With PBEsol, we obtain for In4AlAs3Sb2 (R3m) (+0.75% biaxial strain in the (0001) plane) a density of states within about 0.2 eV of the Fermi energy of 0.041 states/eV per atom, a strain energy of 1.060 meV/atom and an average in-plane stress (tensile positive) of 0.756 GPa. Calculations on Zr2Zn (I4/mmm) with WC yield a density of states within about 0.2 eV of the Fermi energy of 1.090 states/eV per atom and a mean Fermi velocity ⟨v_F⟩ of 3.283 10⁵ m/s. Calculations on Pd2Si (I4/mmm) with LDA yield a density of states within about 0.2 eV of the Fermi energy of 0.323 states/eV per atom and a mean Fermi velocity ⟨v_F⟩ of 8.403 10⁵ m/s. With r2SCAN+SOC, we obtain for Sr2Cu2InSi (P4mm) a density of states within about 0.2 eV of the Fermi energy of 0.466 states/eV per atom. With optB88-vdW, we obtain for TaTiSi2 (Amm2) a density of states within about 0.2 eV of the Fermi energy of 0.605 states/eV per atom and a mean Fermi velocity ⟨v_F⟩ of 3.865 10⁵ m/s. With LDA, we obtain for Mg2NiSi (P6_3/mmc) a density of states within about 0.2 eV of the Fermi energy of 0.332 states/eV per atom. Calculations on CaZnSi (Imma) with PBEsol yield a density of states within about 0.2 eV of the Fermi energy of 0.334 states/eV per atom, a shear modulus (VRH average) of 47.38 GPa, a Young's modulus E in the Hill approximation of 115.5 GPa, a direction-averaged ω_p of 5.219 eV, a direction-averaged ρλ of 14.64 10⁻¹⁶ Ω m² and a polycrystalline Poisson's ratio ν (Hill average) of 0.219. Calculations on Sr2AgAu4Sb3 (P-4m2) (on the lattice of Ba2AgAu4Sb3) with r²SCAN yield a density of states within about 0.2 eV of the Fermi energy of 0.259 states/eV per atom. Calculations on EuAg2Si2 (I4/mmm) with HSE06 yield a density of states within about 0.2 eV of the Fermi energy of 0.266 states/eV per atom, a spin polarisation near the Fermi level of 4.51 % and a maximum local spin moment of 6.931 μ_B. With HSE06, we obtain for Pd4Ga (Cmmm) a density of states within about 0.2 eV of the Fermi energy of 0.335 states/eV per atom, a shear modulus (VRH average) of 43.50 GPa, a Young's modulus E in the Hill approximation of 118.7 GPa, a polycrystalline Poisson's ratio ν (Hill average) of 0.364, a polycrystalline longitudinal elastic wave velocity v_l of 4.438 km/s and a polycrystalline transverse sound velocity of 2.049 km/s. With r2SCAN+SOC, we obtain for tungsten digermanide (I4/mmm) a density of states within about 0.2 eV of the Fermi energy of 0.216 states/eV per atom and a mean Fermi velocity ⟨v_F⟩ of 4.489 10⁵ m/s. Calculations on CaZnGa2Al (I-4m2) (+3% biaxial strain in the (001) plane, other dimensions held) with BLYP yield a density of states within about 0.2 eV of the Fermi energy of 0.286 states/eV per atom, a strain energy of 11.67 meV/atom and an average in-plane stress (tensile positive) of 2.795 GPa. Calculations on Ru2W3C2N3 (P-6m2) with LDA yield a density of states within about 0.2 eV of the Fermi energy of 0.709 states/eV per atom and a maximum local spin moment of 0.000 μ_B. Calculations on Nb4AuZnC2 (P-6m2) (on the lattice of Nb4AuAlC2) with optB88-vdW yield a density of states within about 0.2 eV of the Fermi energy of 0.520 states/eV per atom. Calculations on MoRu7 (Cmm2) with r²SCAN yield a density of states within about 0.2 eV of the Fermi energy of 0.780 states/eV per atom. With HSE06, we obtain for Mg3PtZn3Ge2 (P-62m) a density of states within about 0.2 eV of the Fermi energy of 0.234 states/eV per atom, a shear modulus (VRH average) of 27.66 GPa, a Young's modulus E in the Hill approximation of 74.09 GPa, an elastic stiffness constant C11 of 116.6 GPa, an elastic stiffness constant C12 of 46.02 GPa and an elastic stiffness constant C13 of 61.78 GPa. Calculations on SrCaAuCu (Amm2) with LDA yield a density of states within about 0.2 eV of the Fermi energy of 0.545 states/eV per atom and a mean Fermi velocity ⟨v_F⟩ of 4.851 10⁵ m/s. With PBEsol, we obtain for ScVB4 (Immm) a density of states within about 0.2 eV of the Fermi energy of 0.173 states/eV per atom, a shear modulus (VRH average) of 250.0 GPa, a Young's modulus E in the Hill approximation of 558.7 GPa, a direction-averaged ω_p of 2.942 eV, a direction-averaged ρλ of 27.51 10⁻¹⁶ Ω m² and a polycrystalline Poisson's ratio ν (Hill average) of 0.117. With HSE06, we obtain for D022 tantalum trialuminide a density of states within about 0.2 eV of the Fermi energy of 0.108 states/eV per atom. Calculations on Nb3Ti3Ge2Si (P-62m) with r²SCAN yield a density of states within about 0.2 eV of the Fermi energy of 0.712 states/eV per atom. With LAK, we obtain for V3CuN (Pm-3m) (on the lattice of Co3CuN) a density of states within about 0.2 eV of the Fermi energy of 0.866 states/eV per atom. With PBEsol, we obtain for Mo2SnN (P6_3/mmc) a density of states within about 0.2 eV of the Fermi energy of 0.704 states/eV per atom. With r²SCAN, we obtain for CuPdZnGa (F-43m) a density of states within about 0.2 eV of the Fermi energy of 0.265 states/eV per atom, a mean Fermi velocity ⟨v_F⟩ of 12.20 10⁵ m/s, a direction-averaged ω_p of 8.832 eV and a direction-averaged ρλ of 7.754 10⁻¹⁶ Ω m². With r²SCAN, we obtain for TiCuAl2 (I-4m2) a density of states within about 0.2 eV of the Fermi energy of 0.711 states/eV per atom, a mean Fermi velocity ⟨v_F⟩ of 4.037 10⁵ m/s, a direction-averaged ω_p of 4.891 eV and a direction-averaged ρλ of 9.389 10⁻¹⁶ Ω m². Calculations on Ag2HfP2 (P-3m1) with BEEF-vdW yield a density of states within about 0.2 eV of the Fermi energy of 0.079 states/eV per atom. With HSE06, we obtain for SiSn (R-3m) (+1% uniaxial strain along [0001]) a density of states within about 0.2 eV of the Fermi energy of 0.122 states/eV per atom. With rev-vdW-DF2, we obtain for AgIr2Cu (P4/mmm) (on the lattice of RuIr2Cu) a density of states within about 0.2 eV of the Fermi energy of 1.543 states/eV per atom and a mean Fermi velocity ⟨v_F⟩ of 3.045 10⁵ m/s. Calculations on Rh3Sb (I4/mmm) with HSE06 yield a density of states within about 0.2 eV of the Fermi energy of 1.027 states/eV per atom and a mean Fermi velocity ⟨v_F⟩ of 3.211 10⁵ m/s. With LDA, we obtain for Ba3LaO4 (C2/m) (-1.5% biaxial strain in the (001) plane) a density of states within about 0.2 eV of the Fermi energy of 0.225 states/eV per atom. With r²SCAN, we obtain for Ta3Co (P4/mmm) a density of states within about 0.2 eV of the Fermi energy of 0.849 states/eV per atom and a mean Fermi velocity ⟨v_F⟩ of 4.049 10⁵ m/s. Calculations on Ca2NiAuN (P4/mmm) with r²SCAN (remark: doubtful: the average over energy may be far from the value at the Fermi level itself, and can even change the other way) yield a density of states within about 0.2 eV of the Fermi energy of 0.463 states/eV per atom. With HSE12s, we obtain for Mg2Sc2Cu3Zn (P-4m2) (on the lattice of Mg2Sc2Au3Zn) a density of states within about 0.2 eV of the Fermi energy of 0.603 states/eV per atom.